Calculated properties

Formula	Symmetry	System	Method	Remark	Result
Hf(NEtMe)4 adsorbed on hydroxylated bixbyite Y2O3(111), with 3.1 bridging OH per nm²	-	coverage 0.52 per nm², intact	HSE06-D3//r2SCAN+rVV10	not checked against measurements; at best metastable, as a reacted form is lower in r2SCAN+rVV10; a bond of the surface opens	binding energy to the surface (negative if bound) -2.53 eV
NH3 adsorbed on a free monolayer of h-BN	-	coverage 0.74 per nm², intact	r2SCAN+rVV10	-	shortest non-bonded adsorbate N to surface B distance 3.12 angstrom; largest-magnitude change in N-H bond length on adsorption (signed) 0.001 angstrom
octafluorocyclobutane adsorbed on bare rutile TiO2(110)	-	coverage 0.87 per nm², intact	rev-vdW-DF2//r2SCAN+rVV10	not checked against measurements; depends on the slab's thickness	binding energy to the surface (negative if bound) -0.44 eV
Ag	Fm-3m	pair of substitutional In and Rh atoms on the Ag sublattice, 108-site supercell, 5.05 Å apart, on lattice sites 5.03 Å apart, sharing 2 host neighbours	RPBE on rescaled r2SCAN geometries	the same calculation in r2SCAN missed its lab check on indium's pairs in Cu and Ag; may not be converged with the k-mesh	binding energy (positive for attraction) -0.020 eV